Calculated properties

## Cr3Mn4 (space group I4/mmm), (101) surface, 8.2 Å film
PBEsol results
density of electronic states g(E) within roughly 0.2 eV on either side of the Fermi level: 1.301 states/eV per atom

## CaMg2Cu4, (100) film, about 13 Å thick (on the ordered crystal's own axes), with Ag for the outermost Cu
LDA results
density of electronic states g(E) within roughly 0.2 eV on either side of the Fermi level: 0.431 states/eV per atom

## monoclinic BaPt2Sb2 (space group C2/m, No. 12), (110) surface, 4.8 Å film
r2SCAN results
density of electronic states g(E) within roughly 0.2 eV on either side of the Fermi level: 0.497 states/eV per atom

## tetragonal In2SnSrZn (space group I4mm, No. 107)
optB88-vdW results
density of electronic states g(E) within roughly 0.2 eV on either side of the Fermi level: 0.256 states/eV per atom

## tetragonal Co2InU2 (space group P4/mbm, No. 127), (100) surface, 14.6 Å film
PBEsol results
density of electronic states g(E) within roughly 0.2 eV on either side of the Fermi level: 1.689 states/eV per atom
spin polarisation of the electronic states near the Fermi level: 20.86 %

## Sr2Ca2Zn3 (space group R-3m), (0001) surface, 8.8 Å film
optPBE-vdW results
density of electronic states g(E) within roughly 0.2 eV on either side of the Fermi level: 0.859 states/eV per atom

## Ti3Co2Ga3 (space group P-62m)
r2SCAN results
density of electronic states g(E) within roughly 0.2 eV on either side of the Fermi level: 0.454 states/eV per atom

## CuAl5 (space group P4/mmm)
HISS results
density of electronic states g(E) within roughly 0.2 eV on either side of the Fermi level: 0.303 states/eV per atom

## cubic B6Y (space group Pm-3m, No. 221), (110) surface, 14.4 Å film
SCAN+rVV10 results
density of electronic states g(E) within roughly 0.2 eV on either side of the Fermi level: 0.172 states/eV per atom

## ScZrCu4Ga2 (space group P-6m2), (11-20) surface, 6.2 Å film
PBEsol results
density of electronic states g(E) within roughly 0.2 eV on either side of the Fermi level: 0.673 states/eV per atom

## tetragonal Al5Ni2Pt2Rh (space group P4/mmm, No. 123), (110) surface, 4.2 Å film
r2SCAN+rVV10 results
density of electronic states g(E) within roughly 0.2 eV on either side of the Fermi level: 0.559 states/eV per atom

## ZrTi3Ge2 (space group I4mm), (100) surface, 7.4 Å film
HSE06 results
density of electronic states g(E) within roughly 0.2 eV on either side of the Fermi level: 0.878 states/eV per atom

## BaSnBi2 (space group Cmcm), (110) surface, 9.0 Å film
vdW-DF3-opt2 results
density of electronic states g(E) within roughly 0.2 eV on either side of the Fermi level: 0.635 states/eV per atom

## Pt3Ni7 (space group C2/m), (110) surface, 14.0 Å film
PBEsol results
density of electronic states g(E) within roughly 0.2 eV on either side of the Fermi level: 1.626 states/eV per atom
spin polarisation of the electronic states near the Fermi level: -59.59 %
maximum spin magnetic moment on a single atom: 0.781 μ_B

## tetragonal FeIrLaSi2 (space group I-4m2, No. 119), (100) surface, 10.2 Å film
HSE06 results
density of electronic states g(E) within roughly 0.2 eV on either side of the Fermi level: 0.303 states/eV per atom
spin polarisation of the electronic states near the Fermi level: 30.69 %
maximum spin magnetic moment on a single atom: 2.856 μ_B

## Ti8In (space group I4/mmm), (001) surface, 5.9 Å film
HISS results
density of electronic states g(E) within roughly 0.2 eV on either side of the Fermi level: 0.512 states/eV per atom

## CoFe3Ta2, slab model of the (10-10) surface, about 12 Å thick (on the ordered crystal's own axes)
LDA results
density of electronic states g(E) within roughly 0.2 eV on either side of the Fermi level: 1.352 states/eV per atom
spin polarisation of the electronic states near the Fermi level: -2.23 %
maximum spin magnetic moment on a single atom: 1.896 μ_B

## monoclinic CrV3W (space group C2/m, No. 12), (110) surface, 8.7 Å film
r2SCAN results
density of electronic states g(E) within roughly 0.2 eV on either side of the Fermi level: 1.013 states/eV per atom

## LaAlSi2 (space group P-3m1), (11-20) surface, 4.2 Å film
HISS+SOC results
density of electronic states g(E) within roughly 0.2 eV on either side of the Fermi level: 0.288 states/eV per atom

## MnCo5 (space group P4/mmm), (101) surface, 7.1 Å film
HSE06 results
density of electronic states g(E) within roughly 0.2 eV on either side of the Fermi level: 0.227 states/eV per atom
spin polarisation of the electronic states near the Fermi level: 0.27 %
maximum spin magnetic moment on a single atom: 3.874 μ_B

## hexagonal FePt3 (space group P63/mmc, No. 194), (10-11) surface, 9.7 Å film
HSE06 results
density of electronic states g(E) within roughly 0.2 eV on either side of the Fermi level: 0.464 states/eV per atom
spin polarisation of the electronic states near the Fermi level: -23.04 %
maximum spin magnetic moment on a single atom: 3.831 μ_B

## CoCu (space group R-3m)
HSE06 results
density of electronic states g(E) within roughly 0.2 eV on either side of the Fermi level: 0.338 states/eV per atom
spin polarisation of the electronic states near the Fermi level: -35.13 %
maximum spin magnetic moment on a single atom: 1.986 μ_B

## Nb2PdSi2 (space group P4/mbm), (100) surface, 15.9 Å film
r2SCAN results
density of electronic states g(E) within roughly 0.2 eV on either side of the Fermi level: 0.690 states/eV per atom

## orthorhombic C3GeSi3Sn (space group Amm2, No. 38), (010) surface, 6.9 Å film
HISS results
remark: doubtful
density of electronic states g(E) within roughly 0.2 eV on either side of the Fermi level: 0.349 states/eV per atom